Computed values

PBE+D3(BJ) gives monoclinic Bi3SbTe6 in Pm a mean interlayer spacing ⟨d⟩ of 10.04 Å.
PBE+U gives monoclinic ordered NbZr0.5Ti0.5O4 in Pm a total magnetic moment per atom of 0.10 Bohr magnetons per atom.
PBE predicts that an ultrathin sheet of monoclinic niobium tungsten selenide NbWSe4 in C2/m (layer count 1) has a work function Φ of 5.38 eV.
BLYP+D3(BJ) gives a Cl substitutional on Se in tetragonal potassium selenide K2Se in I4/mmm (biaxial ε∥ = +1.5% on (001), doping level 1/8) (remark: doubtful: it includes the strain energy of another functional's geometry) an energy of substitution of -0.10 eV.
rigid-ion Morse (force field) predicts that a (100)-oriented surface of orthorhombic TiSiO4 in Cmmm (9.4 Å thick layer) has a surface energy σ of 2.02 J m⁻².
rSCAN predicts that a (10-10)-oriented surface of hexagonal silver chloride AgCl in P63mc (3.6 Å thick layer) (remark: doubtful: it includes the strain energy of another functional's geometry) has a surface energy σ of 0.15 J m⁻².
PBE gives a (110)-oriented surface of monoclinic GeSi2 in C2/m (hydrogen-terminated film, 11.1 Å thick) an ionization energy of 4.79 eV.
optB88-vdW predicts that an As substitutional on Se in trigonal MoTaS3Se in P3m1 (site fraction 1/4) (remark: doubtful: it includes the strain energy of another functional's geometry) has an energy of substitution of 1.51 eV.
rVV10 gives an ultrathin sheet of monoclinic MgSn2GeO4 in Pm (2L) a cleavage energy Ecl of 0.46 J m⁻².
LDA predicts that a Be substitutional on B (site 1 of 2) in trigonal BN in P3m1 (+1% equibiaxial strain parallel to (0001), Be doping level 25%) (remark: doubtful) has a net magnetic moment of the simulation cell (spin only) of 0.406 μB and a maximum local spin moment of 0.136 μB.
r2SCAN+D3(BJ) gives a neutral O vacancy (site 5 of 6) in α-Bi2SeO5 in Aem2 (32-atom cell) a mean outward relaxation of the nearest neighbours around the defect of -0.190 Å and a displacement d_max of the most displaced host atom of 0.314 Å.
PBEsol gives the (010) surface of Zr2GaBi in Amm2 (7.8 Å film) a density of states within about 0.2 eV of the Fermi energy of 1.057 states/eV per atom.